{"formula": "CdCuAgSiTe4", "sg": "No. 82", "case": "(110)-plane biaxial strain: +1%", "xc": "mBEEF", "strain energy [meV atom⁻¹]": 1.196, "mean in-plane stress (negative in compression) [GPa]": 0.817}
{"formula": "tantalum niobium cobalt germanide Ta3NbCo4Ge4", "sg": "No. 215", "xc": "DFT-HSE06", "remark": "doubtful: it includes the strain energy of another functional's geometry", "excess enthalpy over a mechanical mixture of F-43m NbCoGe and F-43m TaCoGe [meV atom⁻¹]": -0.389}
{"formula": "Ba2Pt2Zn intermetallic", "sg": "No. 71", "xc": "PET-OMat-S (machine-learned potential)", "remark": "without LO-TO splitting", "maximum zone-center phonon frequency (no LO-TO splitting) [cm-1]": 153}
{"formula": "AgInSn intermetallic", "sg": "No. 107", "xc": "WC", "remark": "doubtful", "N(E) within ~0.2 eV of EF [states/eV per atom]": 0.523, "Fermi-surface average of vF [10⁵ m/s]": 9.522}
{"formula": "Ac2SH4", "sg": "No. 166", "xc": "DFT-r2SCAN", "atomic volume [Å³/atom]": 16.7}
{"formula": "La2AuNi2 intermetallic", "sg": "No. 71", "xc": "DFT-PBEsol", "atomic volume [Å³/atom]": 20.0}
{"formula": "lutetium tantalum oxide Lu6TaO12", "sg": "No. 148", "xc": "MACE-MPA-0 (machine-learned potential)", "bulk modulus B0 [GPa]": 156}
{"formula": "gallium nitride (GaN)", "sg": "No. 160", "xc": "DFT-r2SCAN", "calculated lowest direct bandgap [eV]": 2.237, "experiment": "GaN (2H, P63mc): band gap 3.39 eV (direct)"}
{"formula": "L10 FeNi", "case": "+3% axial strain along [100] at fixed cross-section", "xc": "DFT-PBEsol", "lowest zone-center optical phonon frequency (negative if imaginary) [cm-1]": 204.9}
{"formula": "SrMgScPt2 intermetallic", "sg": "No. 119", "case": "with the lattice vectors of SrMgTiPt2", "xc": "DFT (LDA)", "calculated Eg [eV]": 0.00}
{"formula": "rubidium thallium indium oxide Rb2TlInO4", "sg": "No. 10", "case": "(010)-plane biaxial strain: -2%", "xc": "DFT-PBEsol", "strain energy [meV atom⁻¹]": 6.201, "mean in-plane stress (negative in compression) [GPa]": -3.158}
{"formula": "titanium tungsten nitride TiWN", "sg": "No. 74", "xc": "BEEF-vdW", "calculated Eg [eV]": 0.00}
{"formula": "HfHgCu4 intermetallic", "sg": "No. 216", "xc": "DFT-HSE06", "G_Hill [GPa]": 73.23, "Young's modulus (Voigt–Reuss–Hill average) [GPa]": 186.5, "elastic modulus C11 [GPa]": 223.7, "elastic modulus C12 [GPa]": 94.24, "elastic modulus C44 [GPa]": 79.53, "ν_VRH": 0.274}
{"formula": "sodium orthotantalate (Na3TaO4)", "sg": "No. 12", "xc": "DFT-PBEsol", "remark": "doubtful", "electron band mass [m₀]": 0.99}
{"formula": "NbNiSn intermetallic", "sg": "No. 216", "case": "P = 4.5 GPa", "xc": "DFT-r2SCAN", "atomic volume [Å³/atom]": 17.3}
{"formula": "SiGe7", "sg": "P-4m2", "xc": "optB86b-vdW", "atomic volume [Å³/atom]": 23.4}
{"formula": "VNb3CN3", "sg": "P3m1", "xc": "PBEsol+DMFT", "maximum PM-phase persistent d-shell moment [μB]": 0.192, "largest instantaneous d-electron local moment [μB]": 1.732, "mass enhancement m*/m": 1.157}
{"formula": "Ge2Zn3O5", "sg": "No. 8", "xc": "DFT-PBEsol", "remark": "without LO-TO splitting", "maximum zone-center phonon frequency (no LO-TO splitting) [cm-1]": 644}
{"formula": "Hg2Mg2Se3Te", "sg": "No. 160", "case": "+2% (11-20) biaxial strain, out-of-plane dimension fixed", "xc": "DFT-HSE06", "calculated Eg [eV]": 0.70}
{"formula": "tetragonal Heusler SnRh2Fe", "xc": "DFT-HSE06", "magnetic moment per atom [μB/atom]": 1.07, "experiment": "saturation moment per atom 0.76 μB (tetragonally distorted Heusler, from low-field study)"}
{"formula": "hafnium silicide Hf3Si2", "sg": "No. 127", "case": "(001)-plane biaxial strain: -0.5%", "xc": "DFT (LDA)", "N(E) within ~0.2 eV of EF [states/eV per atom]": 0.723}
{"formula": "rubidium potassium lithium selenide RbKLi2Se2", "sg": "No. 99", "xc": "DFT-PBEsol", "lowest zone-center optical phonon frequency (negative if imaginary) [cm-1]": 77.71, "average high-frequency dielectric constant": 4.169, "direction-averaged n(0)": 2.042, "Δn (ne − no)": -0.054}
{"formula": "BaSrAu4", "sg": "P6/mmm", "xc": "DFT-PBEsol", "out-of-plane (c-axis) ρλ product [10⁻¹⁶ Ω m²]": 38.70}
{"formula": "InSbS4", "sg": "P2/m", "case": "-0.5% uniaxial strain along [010]", "xc": "rVV10", "calculated lowest direct bandgap [eV]": 0.348}